Computed values

[r2SCAN on r2SCAN+rVV10 geometries] fully CH3-functionalized Si(111), one CH3 per top-layer atom, surface Si atom (bonded to Si, and to 3 O of the adsorbate; 2.8 Å below the adsorbate-free surface's top heavy atom) beside reacted RuO4 (split into HORu (with H from the slab, on C) and 3 × O (on Si)), coverage 0.87 per nm² (remark: other products may be lower): Si Bader charge (ground state) = 2.12 e, q_Bader(Si) with the core hole (hole charge included) = 2.05 e
[r2SCAN on r2SCAN+rVV10 geometries] amorphous SiO2 with 4.1 OH per nm², Si atom (in CH5OSi; bonded to H, O and C, and to O of the surface) of the adsorbed product of the step O-SiHMe(OEt)* + H2O → O-SiHMe(OH)* + EtOH (earlier: SiHMe(OEt)2 binds at O-H and loses OEt as EtOH), coverage 0.69 per nm² (remark: one small patch, and a learned potential made the glass; the surface is metastable, as it has a lower form; the product may have lower forms): Si Bader charge (ground state) = 2.98 e, q_Bader(Si) with the core hole (hole charge included) = 2.53 e, number of electrons gained by the adsorbate on core-hole formation from Bader analysis, which overestimates the charge transfer = 0.23
[r2SCAN on r2SCAN+rVV10 geometries] bare Cu2O(111), Si atom (in Cl2HSi; bonded to H and 2 Cl, and to O of the surface) of reacted SiHCl3 (split into Cl2HSi (on Cu and O) and Cl (on Cu)), coverage 0.81 per nm² (remark: another termination may be more stable; the surface is metastable, as it has a lower form; includes a rearrangement of the slab; other products may be lower): Si Bader charge (ground state) = 2.88 e
[r2SCAN on r2SCAN+rVV10 geometries] pristine β-Si3N4(10-10), surface Si atom (bonded to 3 N, and to N of the adsorbate; 0.2 Å above the adsorbate-free surface's top heavy atom) beside intact adsorbed aniline, coverage 0.76 per nm² (remark: at best metastable, as a reacted form is lower; a bond of the surface opens): Si Bader charge (ground state) = 3.07 e, q_Bader(Si) with the core hole (hole charge included) = 3.02 e
[r²SCAN] wurtzite gallium nitride, Ca incorporated on the Ga sublattice next to Si incorporated on the Ga sublattice (CaGa–SiGa), charge 0, atom: Si with 4 N at 1.72 to 1.80 Å, part of the defect: net Bader charge on Si in the ground state = 3.04 e
[r²SCAN] 4H-silicon carbide in No. 186, Be incorporated on the C sublattice (BeC), 4H polytype, charge +4, on the C site with 4 Si at 1.89 Å, atom: Si with 3 C at 1.82 to 1.89 Å and 1 Be at 2.32 Å, 2.1 Å from the defect: net Bader charge on Si in the ground state = 2.24 e, defect-induced change in the Bader charge on silicon = -0.49 e
[r²SCAN] hafnon (hafnium silicate), P incorporated on the Si sublattice next to a vacancy on the O sublattice (PSi–VO), charge +1: net atomic charge from Bader analysis for one Si atom 3.3 Å from the center of the defect = 3.19 e, net atomic charge from Bader analysis for one O atom 3.4 Å from the center of the defect = -1.48 e, average net Bader charge of 2 oxygen atoms at a distance of 3.6 Å from the defect centre = -1.48 e, net atomic charge from Bader analysis for one Hf atom 3.6 Å from the center of the defect = 2.74 e, net atomic charge from Bader analysis for one O atom 4.0 Å from the center of the defect = -1.47 e, net atomic charge from Bader analysis for one Si atom 4.6 Å from the center of the defect = 3.18 e
[r2SCAN on r2SCAN+rVV10 geometries] chlorine-passivated Si0.5Ge0.5(100)-2×1 surface (one Cl on each dimer atom), Si atom (in C6H16NSi; bonded to 2 H and N, and to Cl of the surface) of reacted SiH3(NiPr2) (split into C6H16ClNSi (with Cl from the slab, with no bond to the surface) and H (on Ge)), coverage 0.82 per nm² (remark: one random arrangement of the alloy; other products may be lower): Si Bader charge (ground state) = 2.79 e, q_Bader(Si) with the core hole (hole charge included) = 2.20 e, number of electrons gained by the adsorbate on core-hole formation from Bader analysis, which overestimates the charge transfer = 0.40
[r2SCAN on r2SCAN+rVV10 geometries] clean surface of Al2O3 in the amorphous phase, Si atom (bonded to 2 H and 2 Cl) of intact adsorbed SiH2Cl2, coverage 0.90 per nm² (remark: one small patch, and a learned potential made the glass; at best metastable, as a reacted form is lower): Si Bader charge (ground state) = 2.73 e, q_Bader(Si) with the core hole (hole charge included) = 1.93 e, number of electrons gained by the adsorbate on core-hole formation from Bader analysis, which overestimates the charge transfer = 0.12